First-principles data

compound; symmetry; case; theory; remark; average electron effective mass [m_0]
monoclinic MgCa5S6; No. 12; -; r²SCAN+D3(BJ); doubtful; 0.43
orthorhombic GaAuTe2; No. 72; free-standing 2D crystal, layer count 1; rev-vdW-DF2; -; 0.22
monoclinic Sn4ZrS10; No. 12; -; rVV10; doubtful; 0.76
monoclinic InRbSe2; No. 12; -; AK13; doubtful; 0.56
monoclinic SnMgLi2Se3S; No. 7; -; PBEsol; -; 0.31
cubic ordered Ba4As2Se0.5S0.5; No. 216; -; r²SCAN+D3(BJ); -; 0.43
BaPbZr2O6; Imm2; -; r2SCAN; -; 0.61
tetragonal ordered Cd0.5Zn0.5SnAs2; No. 82; -; TASK; -; 0.04
GaTeSiAs; P3m1; -; r²SCAN+D3(BJ); doubtful; 0.11
tetragonal BiLaO2Te; No. 107; -; PBEsol; -; 0.17
hexagonal ZrSe2; No. 186; free-standing 2D crystal, 2 ML; HSE06+D3; -; 0.38
monoclinic Pb3STeSe; No. 12; -; HISS; doubtful; 0.16
monoclinic ScSbS3; No. 11; -; r²SCAN+rVV10; -; 0.72
AlBSb2; I-42d; -; HSE06; -; 0.33
rhombohedral Li5NaO6; No. 155; -; r2SCAN; -; 0.70
monoclinic ordered GaSe0.75S0.25; No. 8; free-standing 2D crystal, layer count 1; r²SCAN+D4; -; 0.28
Cs3Al2GaBi3H3; R3; -; r2SCAN; -; 0.05
tetragonal Cu4Sc2Y2O4TeSe3; No. 107; -; PBEsol; -; 1.79
2H-WS2; P63/mmc; -; rev-vdW-DF2; doubtful; 0.52
AgC4N3; Ima2; -; r²SCAN+D3(BJ); doubtful; 3.49
In2Al5GaTe3SeS4; Cm; -; r²SCAN+D3(BJ); doubtful; 0.46
orthorhombic ZnSn2O3; No. 31; -; rVV10; -; 0.39
monoclinic VCsCl6; No. 12; -; WC; doubtful; 2.77
Ca3HfZr2N6; C2/m; -; HSEsol; doubtful; 0.30
orthorhombic LiCN; No. 62; -; PBEsol; -; 1.34
cubic PbNiTh; No. 216; -; TM; doubtful: the gap is so narrow that the bands may be inverted; 0.25
rhombohedral ordered LaCsSe0.75S0.25Te; No. 160; -; r²SCAN+D4; -; 0.58
monoclinic ordered GaSe0.5S0.5; No. 10; free-standing 2D crystal, 2 ML; HISS; doubtful: the result may have an error that comes from the set-up or the analysis; 0.28
tetragonal SnZr2HfO8; No. 111; -; HSE06; -; 1.10
MgZrIrAl; F-43m; -; HSE06; -; 1.13
tetragonal OsRb2O4; No. 121; -; MS1; -; 3.42
BiSbSe3; Pmn21; -; r²SCAN+D3(BJ); -; 0.34